First-principles data

[r2SCAN with spin–orbit coupling] Hg3SeS2 [Cmc21] (remark: The undoped crystal's own electrons and holes change the coefficient by 10 μV/K or more up to 10¹⁹ per cm³ at 300 K, up to 10²⁰ at 600 K and up to 10²⁰ at 900 K, and the second set's often at heavier doping and lower temperature too. Those values, of which some even have their sign reversed, hang on the gap, and on giving electrons and holes the same relaxation time. r2SCAN can close a real gap. HSE06 gives these bands a gap of 0.23 eV): undoped Seebeck coefficient with scattering by density of states (300 K) = -47 μV/K, undoped Seebeck coefficient with scattering by density of states (600 K) = -37 μV/K, undoped Seebeck coefficient with scattering by density of states (900 K) = -34 μV/K
[HSE06 with spin–orbit coupling] Rh3InPbS2 [R-3m]: undoped Seebeck coefficient with scattering by density of states (300 K) = 55 μV/K, undoped Seebeck coefficient with scattering by density of states (600 K) = 82 μV/K, undoped Seebeck coefficient with scattering by density of states (900 K) = 72 μV/K
[r2SCAN with spin–orbit coupling] Re2Th2Si2C [C2/m, #12] (remark: The undoped crystal's own electrons and holes change the coefficient by 10 μV/K or more up to 10²¹ per cm³ at 300 K, up to 10²¹ at 600 K and up to 10²¹ at 900 K, and the second set's often at heavier doping and lower temperature too. Those values, of which some even have their sign reversed, hang on the overlap, and on giving electrons and holes the same relaxation time. r2SCAN can close a real gap. HSE06 gives these bands no gap): undoped Seebeck coefficient with scattering by density of states (300 K) = 16 μV/K, undoped Seebeck coefficient with scattering by density of states (600 K) = 13 μV/K, undoped Seebeck coefficient with scattering by density of states (900 K) = 10 μV/K
[HSE06 with spin–orbit coupling] ordered Sc2Se0.5S2.5 [C2/m, #12]: undoped Seebeck coefficient with scattering by density of states (600 K) = -606 μV/K, undoped Seebeck coefficient with scattering by density of states (900 K) = -517 μV/K